Calculated properties

r²SCAN on HSE06 geometries run on monoclinic HfO2, point defect Fe_Hf, charge -1, spin 5/2, about C1 symmetry, nucleus: O with 3 Hf at 2.13 to 2.24 Å and 1 Fe at 2.17 Å, 2.17 Å from the atom with the most spin (remark: in a test radical the isotropic part was over 25% off the all-electron value) finished: isotropic ¹⁷O hyperfine coupling a = -9.89 MHz, axial ¹⁷O hyperfine coupling b (A∥ = a + 2b) = -2.33 MHz
PBEsol on HSE06 geometries run on α-quartz SiO2 in P3221, C on Si's site next to interstitial O, charge -1, spin 1/2, about C1 symmetry, nucleus: O with 2 Si at 1.58 to 1.71 Å, 2.34 Å from the atom with the most spin (remark: this charge is never the stable one) finished: isotropic ¹⁷O hyperfine coupling a = -14.1 MHz, axial ¹⁷O hyperfine coupling b (A∥ = a + 2b) = -9.29 MHz, quadrupole coupling eQVzz/h of ¹⁷O = -4.97 MHz, net spin on the atom (in its Voronoi cell) = 0.054 electrons
DD-PBE0 on HSE06 geometries run on alpha-Al2O3 in R-3c, interstitial H next to interstitial H, charge +1, spin 1/2, about C1 symmetry, nucleus: O with 4 Al at 1.88 to 2.01 Å and 1 H at 1.93 Å, 1.93 Å from the atom with the most spin (remark: this charge is never the stable one) finished: isotropic ¹⁷O hyperfine coupling a = -38.1 MHz, axial ¹⁷O hyperfine coupling b (A∥ = a + 2b) = -11.2 MHz, quadrupole coupling eQVzz/h of ¹⁷O = 2.20 MHz, net spin on the atom (in its Voronoi cell) = 0.061 electrons
HSE06 hybrid DFT run on α-quartz GeO2 in No. 152, (V_O + H_i) complex, charge 0, spin 1/2, about C1 symmetry, nucleus: O with 2 Ge at 1.73 to 1.79 Å, 1.79 Å from the atom with the most spin (remark: this charge is never the stable one) finished: isotropic ¹⁷O hyperfine coupling a = -111 MHz, axial ¹⁷O hyperfine coupling b (A∥ = a + 2b) = -12.6 MHz, quadrupole coupling eQVzz/h of ¹⁷O = -7.28 MHz, field-gradient asymmetry η = 0.54, net spin on the atom (in its Voronoi cell) = 0.085 electrons, net s spin on the atom (in its PAW sphere) = 0.012 electrons
r²SCAN on HSE06 geometries run on hexagonal La2O3 in P-3m1, vacancy of O next to a vacancy of O, charge -3, spin 3/2, on the O site with 4 La at a mean 2.39 Å and the O site with 4 La at a mean 2.39 Å, about C2h symmetry, nucleus: O with 4 La at 2.31 to 2.42 Å, 2.4 Å from the atom with the most spin, mean of 4 alike (remark: the ground state is unsure; in a test radical the isotropic part was over 25% off the all-electron value) finished: isotropic ¹⁷O hyperfine coupling a = -2.39 MHz, axial ¹⁷O hyperfine coupling b (A∥ = a + 2b) = 1.10 MHz
r²SCAN on HSE06 geometries run on anatase (TiO2), point defect Sn_Ti, charge +1, spin 1/2, about C2v symmetry, nucleus: O with 3 Ti at 1.92 to 1.99 Å, 2.71 Å from the atom with the most spin, mean of 4 alike (remark: in a test radical the isotropic part was over 25% off the all-electron value) finished: isotropic ¹⁷O hyperfine coupling a = -11.5 MHz, axial ¹⁷O hyperfine coupling b (A∥ = a + 2b) = -9.23 MHz
HSE06 hybrid DFT run on InGaZnO4 in No. 10, (W_In + V_Ga) complex, Ga and Zn ordered in rows, charge +1, spin 1/2, on the In site with 6 O at a mean 2.19 Å, about C1 symmetry, nucleus: O with 2 Ga at 1.90 to 1.91 Å and 1 Zn at 2.00 Å, 2.61 Å from the atom with the most spin (remark: not fully relaxed) finished: isotropic ¹⁷O hyperfine coupling a = -5.77 MHz, axial ¹⁷O hyperfine coupling b (A∥ = a + 2b) = -6.04 MHz, quadrupole coupling eQVzz/h of ¹⁷O = 4.90 MHz, field-gradient asymmetry η = 0.58, net spin on the atom (in its Voronoi cell) = 0.030 electrons, net s spin on the atom (in its PAW sphere) = 0.001 electrons
r²SCAN on HSE06 geometries run on wurtzite ZnO in P63mc, Cu on Zn's site next to N on O's site, charge 0, spin 1, about C1 symmetry, nucleus: O with 3 Zn at 1.96 to 1.97 Å and 1 Cu at 2.02 Å, 2.02 Å from the atom with the most spin, mean of 2 alike (remark: in a test radical the isotropic part was over 25% off the all-electron value) finished: isotropic ¹⁷O hyperfine coupling a = -11.0 MHz, axial ¹⁷O hyperfine coupling b (A∥ = a + 2b) = -5.56 MHz
DD-PBE0 on HSE06 geometries run on beta-Ga2O3 in No. 12, (C_O + H_i) complex, charge 0, spin 1/2, on the O site with 3 Ga at a mean 1.91 Å, about Cs symmetry, nucleus: O with 4 Ga at 1.87 to 2.09 Å, 2.87 Å from the atom with the most spin, mean of 2 alike (remark: this charge is never the stable one) finished: isotropic ¹⁷O hyperfine coupling a = -8.91 MHz, axial ¹⁷O hyperfine coupling b (A∥ = a + 2b) = -4.86 MHz, quadrupole coupling eQVzz/h of ¹⁷O = -2.58 MHz, net spin on the atom (in its Voronoi cell) = 0.026 electrons
PBEsol on HSE06 geometries run on monoclinic ZrO2, (C_O + V_O) complex, charge -1, spin 1/2, on the O site with 4 Zr at a mean 2.21 Å and the O site with 3 Zr at a mean 2.09 Å, about C1 symmetry, nucleus: O with 3 Zr at 2.04 to 2.16 Å, 3.79 Å from the atom with the most spin finished: isotropic ¹⁷O hyperfine coupling a = -5.06 MHz, axial ¹⁷O hyperfine coupling b (A∥ = a + 2b) = -1.45 MHz, quadrupole coupling eQVzz/h of ¹⁷O = 0.69 MHz, net spin on the atom (in its Voronoi cell) = 0.031 electrons
HSE06 hybrid DFT run on sinoite (Si2N2O), (O_N + V_Si) complex, charge 0, spin 1/2, about C1 symmetry, nucleus: O with 2 Si at 1.62 to 1.64 Å, 2.73 Å from the atom with the most spin finished: isotropic ¹⁷O hyperfine coupling a = -14.8 MHz, axial ¹⁷O hyperfine coupling b (A∥ = a + 2b) = -2.42 MHz, quadrupole coupling eQVzz/h of ¹⁷O = -5.60 MHz, field-gradient asymmetry η = 0.22, net spin on the atom (in its Voronoi cell) = 0.014 electrons, net s spin on the atom (in its PAW sphere) = 0.002 electrons
PBEsol on HSE06 geometries run on ordered Hf0.5Zr0.5O2 in No. 7, (V_Hf + V_O) complex, polar orthorhombic phase, Hf and Zr in alternate (001) planes, charge -3, spin 1/2, on the O site with 2 Hf and 1 Zr at a mean 2.11 Å, about C1 symmetry, nucleus: O with 2 Hf at 2.11 to 2.24 Å and 2 Zr at 2.13 to 2.28 Å, 2.28 Å from the atom with the most spin finished: isotropic ¹⁷O hyperfine coupling a = -15.6 MHz, axial ¹⁷O hyperfine coupling b (A∥ = a + 2b) = -1.51 MHz, quadrupole coupling eQVzz/h of ¹⁷O = -1.26 MHz, net spin on the atom (in its Voronoi cell) = 0.015 electrons